Computed values

Calculations on an O atom (bonded to 1 In and 2 Ga; 2.75 Å from the defect) at an O vacancy holding one H (charge -1; as H on metal; the missing O was bonded to 2 Ga; nearest metals Ga at 1.4 Å, Ga at 1.7 Å, Ga at 2.6 Å, In at 2.9 Å and In at 3.5 Å) in amorphous InGaO_x (In/Ga = 1/2) with HSE06 on r²SCAN geometries (remark: such values missed their lab check; a learned potential made the glass; metals trap two of the electrons, and in HSE06 such forms are almost never as stable as charge +1) yield a ¹⁷O quadrupolar coupling constant C_Q of 5.49 MHz.

Calculations on an O atom (bonded to 1 In and 2 Ga; 2.33 Å from the defect) at an O vacancy (charge +2; the missing O was bonded to 2 In and 2 Ga; nearest metals Ga at 1.7 Å, Ga at 2.2 Å, In at 2.5 Å, In at 2.9 Å and Ga at 3.1 Å) in amorphous InGaO_x (In/Ga = 1/5) with r2SCAN meta-GGA (remark: such values missed their lab check; a learned potential made the glass; includes a lasting rearrangement of the glass) yield a ¹⁷O quadrupolar coupling constant C_Q of 5.61 MHz and an electric field gradient asymmetry parameter of 0.83.

With r2SCAN meta-GGA, we obtain for an O atom (bonded to 3 Ga; 3.98 Å from the defect) at an O vacancy holding two H (charge +2; as one H on metal and a hydroxyl; the missing O was bonded to 3 Ga; nearest metals Ga at 1.8 Å, Ga at 2.0 Å, Ga at 2.2 Å, Ga at 3.1 Å and Zn at 3.6 Å) in amorphous Ga-Zn oxide (Ga:Zn = 5:1) (remark: such values missed their lab check; a learned potential made the glass) a ¹⁷O quadrupolar coupling constant C_Q of 5.10 MHz and an electric field gradient asymmetry parameter of 0.38.

With LAK on r²SCAN geometries, we obtain for an O atom (bonded to 2 In, 1 Ga and 1 Zn; 2.96 Å from the defect) at an O vacancy holding two H (charge 0; as two H on metals; the missing O was bonded to 1 In, 1 Ga and 2 Zn; nearest metals In at 2.1 Å, Zn at 2.1 Å, Zn at 2.1 Å, Ga at 2.5 Å and Zn at 3.4 Å) in amorphous multicomponent oxide with In, Ga and Zn cations in a mole ratio of 1:1:2 (remark: such values missed their lab check; a learned potential made the glass; the sign means little, as η is near 1) a ¹⁷O quadrupolar coupling constant C_Q of -2.33 MHz.

With r2SCAN meta-GGA, we obtain for an O atom (bonded to 4 In; 2.85 Å from the defect) at interstitial H (charge +1; as a hydroxyl; nearest metals In at 2.6 Å, In at 2.6 Å, In at 2.6 Å, In at 2.8 Å and Zn at 2.8 Å) in amorphous InZnO_x (In/Zn = 5/1) (remark: such values missed their lab check; a learned potential made the glass; includes a lasting rearrangement of the glass) a ¹⁷O quadrupolar coupling constant C_Q of -2.53 MHz and an electric field gradient asymmetry parameter of 0.71.

Calculations on an O atom (bonded to 4 Zn; 3.96 Å from the defect) at an O vacancy (charge 0; the missing O was bonded to 4 Zn; nearest metals Zn at 1.2 Å, Zn at 1.5 Å, Zn at 2.6 Å, Zn at 3.0 Å and Zn at 3.0 Å) in amorphous In-Zn oxide (In:Zn = 1:3) with LAK on r²SCAN geometries (remark: such values missed their lab check; a learned potential made the glass; it may ionize in a larger cell; includes a lasting rearrangement of the glass) yield a ¹⁷O quadrupolar coupling constant C_Q of -1.57 MHz.

With r2SCAN meta-GGA, we obtain for an O atom (bonded to 3 In at 2.06 to 2.14 Å) (the higher in coupling of 2 such) in In2O3 in the amorphous state (defect-free, quenched sample 6) (remark: such values missed their lab check; a learned potential made the glass) a ¹⁷O quadrupolar coupling constant C_Q of 5.15 MHz and an electric field gradient asymmetry parameter of 0.66.

Calculations on an O atom (bonded to 2 In and 1 Ga at 1.84 to 2.13 Å) in amorphous multicomponent oxide with In, Ga and Zn cations in a mole ratio of 3:2:1 (defect-free, quenched sample 6) with HSE06 on r²SCAN geometries (remark: such values missed their lab check; a learned potential made the glass) yield a ¹⁷O quadrupolar coupling constant C_Q of 6.11 MHz.